orthorhombic Ti$_3$GaB$_2$ (space group Pmm2) was studied in r2SCAN, where its magnetic moment equals 0.00 μB/atom.